| Compound | Case | Theory | Remark | Result |
|---|---|---|---|---|
| interstitial O in amorphous InGaZnO4 of low density (5.24 g/cm³) | at a site where it rests at charge 0 as a peroxide ion, with O bonded to In at 2.18 Å, In at 2.21 Å, and O bonded to Ga at 1.96 Å, In at 2.22 Å | DFT (r2SCAN) | a learned potential made the glass; not checked against measurements, and a related check on crystals missed; a single hole may be bound too weakly; one site in one model; a lower form of another sort isn't counted | U_eff -0.21 eV |
| amorphous ternary oxide containing indium and gallium in a mole ratio of 3 to 1 | O atom (bonded to 2 In and 1 Ga; 2.52 Å from the defect) at interstitial H (charge -1; as H on metal; nearest metals In at 1.9 Å, In at 2.0 Å, Ga at 2.8 Å, Ga at 3.2 Å and In at 3.4 Å) | DFT (r2SCAN) | such values missed their lab check; a learned potential made the glass; usually not the lowest form at this charge | electric quadrupole coupling constant C_Q of the O-17 nucleus 5.09 MHz; η (EFG) 0.52 |